PET-OMat-S (machine-learned potential) predicts that a neutral Si vacancy (VSi) (site 3 of 3) in Mn3Fe8Si5 (space group #221) (vs. pure elements, 32 atoms/cell) has a formation energy of 3.13 eV.

PBEsol predicts that a neutral Ca vacancy (VCa) in BaCaZn2Ge2 (space group #164) (vs. pure elements, 24 atoms/cell) has a formation energy of 3.19 eV.

N12 gives a neutral Te vacancy (site 1 of 3) in Cd8Se5Te3 (space group P3m1) (48-atom cell, from the pure elements) (remark: doubtful: it includes the strain energy of another functional's geometry) a formation energy of 2.40 eV.

PBEsol predicts that a neutral O interstitial (O_i) in Sc6Sb5Se (space group #12) (vs. pure elements, 36 atoms/cell) has a formation energy of -2.55 eV.

rMS-RPBEl predicts that a neutral Hg vacancy (VHg) (site 7 of 7) in Hg7Se2Te5 (space group #8) (vs. pure elements, 42 atoms/cell) (remark: doubtful: it includes the strain energy of another functional's geometry) has a formation energy of 1.52 eV.

r2SCAN+D3(BJ) gives a neutral H interstitial (H_i) in SnSiO4 (space group #65) (vs. pure elements, 24 atoms/cell) a formation energy of 2.41 eV.

LDA gives a neutral Sb vacancy (site 2 of 3) in Ga7P4Sb3 (space group Cm) (42-atom cell, from the pure elements) (remark: doubtful: it includes the strain energy of another functional's geometry) a formation energy of 2.55 eV.

HSE06 gives a neutral S vacancy (VS) (site 1 of 2) in Cd3S2Te (space group #156) (vs. pure elements, 24 atoms/cell) (remark: doubtful: it includes the strain energy of another functional's geometry) a formation energy of 2.99 eV.